{"compound": "La4PSe3", "space_group": "I4/mmm, #139", "method": "DFT (PBEsol)", "E_f [eV per atom]": -1.95}